{"compound": "Pd2Au", "space_group": "I4/mmm", "method": "EAM (force field)", "atomic volume [Å3/atom]": 15.5}
{"compound": "POFCl2", "space_group": "P21/c", "system": "pressurized to 4 GPa", "method": "MACE-MPA-0+D3(BJ) (machine-learned potential)", "atomic volume [Å3/atom]": 17.9}
{"compound": "Al5As2P3", "space_group": "R3m", "system": "+1.5% biaxial strain in the (0001) plane, other dimensions held", "method": "GGA-PBEsol", "lowest zone-center optical phonon frequency (negative if imaginary) [cm^-1]": 59.75, "mean electronic dielectric constant ε∞": 8.861, "n∞ (orientational average)": 2.977, "birefringence Δn (ne − no)": -0.021}
{"compound": "LaPtGaN", "space_group": "P4/nmm", "method": "HSE06 hybrid DFT", "remark": "without LO-TO splitting", "ω_max(Γ) [cm^-1]": 612}
{"compound": "CrZnAl2", "space_group": "I-4m2", "method": "HSE06 hybrid DFT", "remark": "doubtful: a missing or small moment may come from starting with too little spin, or none; without LO-TO splitting", "ω_max(Γ) [cm^-1]": 352}
{"compound": "ZrSn2S5Se", "space_group": "P3m1", "method": "MACE-MPA-0+D3(BJ) (machine-learned potential)", "atomic volume [Å3/atom]": 22.4}
{"compound": "bromine monochloride (BrCl)", "space_group": "Cmcm", "system": "biaxially strained by +1% in the (100) plane, cell otherwise fixed", "method": "r²SCAN+D3(BJ)", "remark": "doubtful: it relaxed to a cell whose proportions differ from the given one's by over 8%", "E_strained − E_unstrained [meV atom⁻¹]": 0.609, "mean in-plane stress σ∥ (positive = tensile) [GPa]": 0.330}
{"compound": "CsCdBi", "space_group": "P4/nmm", "system": "under +3.6% shear between [100] and [001]", "method": "SevenNet-0 (machine-learned potential)", "lowest zone-center optical phonon frequency (negative if imaginary) [cm^-1]": 17.79}